First-principles data

According to HSE, an Y atom occupying a Hf lattice site next to a N atom occupying an O lattice site in HfSiO₄ [No. 141] (charge 0, spin 1, about Cs symmetry, nucleus: O with 1 Si at 1.58 Å, 1 Hf at 2.13 Å and 1 Y at 2.38 Å, 2.61 Å from the atom with the most spin) has a net p spin on the atom (in its PAW sphere) of 0.036 electrons.
According to HSE, a Mg atom occupying a Ge lattice site in α-quartz GeO₂ (charge +1, spin 3/2, about C2 symmetry, nucleus: O with 1 Ge at 1.82 Å and 1 Mg at 1.97 Å, with the most spin, mean of 2 alike) (remark: a lower, rearranged state exists; the ground state is unsure) has a net p spin on the atom (in its PAW sphere) of 0.718 electrons.
According to HSE, Sc on Hf's site next to Si on Hf's site in HfZrO4 [Pc] (polar orthorhombic phase, Hf and Zr in alternate (001) planes, charge 0, spin 1/2, about C1 symmetry, nucleus: O with 1 Sc at 2.04 Å, 1 Zr at 2.10 Å and 1 Hf at 2.17 Å, 2.93 Å from the atom with the most spin) (remark: a lower, rearranged state exists) has a net p spin on the atom (in its PAW sphere) of 0.018 electrons.
At the HSE level, an Al vacancy next to a Hf atom occupying an Al lattice site in wurtzite AlN [No. 186] (charge +1, spin 3/2, about Cs symmetry, nucleus: N with 3 Al at 1.87 to 1.89 Å, with the most spin, mean of 2 alike) (remark: the ground state is unsure) shows a net p spin on the atom (in its PAW sphere) of 0.521 electrons.
According to HSE, a Li interstitial next to a La atom occupying a Hf lattice site in monoclinic HfO₂ (charge +2, spin 1, about C1 symmetry, nucleus: O with 3 Hf at 2.11 to 2.26 Å, 1 O at 2.22 Å and 1 Li at 2.26 Å, 2.22 Å from the atom with the most spin) has a net p spin on the atom (in its PAW sphere) of 0.356 electrons.
At the HSE level, C on O's site next to Ge on Ga's site in β-Ga2O3 [C2/m] (charge 0, spin 1/2, on the Ga site with 4 O at a mean 1.84 Å and the O site with 3 Ga at a mean 1.87 Å, about C1 symmetry, nucleus: O with 3 Ga at 1.85 to 1.94 Å, 2.96 Å from the atom with the most spin) shows a net p spin on the atom (in its PAW sphere) of 0.021 electrons.
According to HSE, a Ni atom occupying a Zr lattice site in monoclinic ZrO₂ [No. 14] (charge +1, spin 1/2, about C1 symmetry, nucleus: O with 3 Zr at 2.05 to 2.19 Å, 2.83 Å from the atom with the most spin) (remark: a lower, rearranged state exists) has a net p spin on the atom (in its PAW sphere) of 0.024 electrons.
At the HSE level, a F interstitial next to a Mn atom occupying a Ga lattice site in α-GaN (charge +2, spin 1/2, about Cs symmetry, nucleus: N with 1 Mn at 1.56 Å and 1 Ga at 2.03 Å, 1.56 Å from the atom with the most spin) (remark: may be spin-contaminated) shows a net p spin on the atom (in its PAW sphere) of -0.403 electrons.